Simulation summary

[RPBE] Sr2NiGe3 [Fmmm], (111) surface: RPBE molecular adsorption energy of N2 = -0.11 eV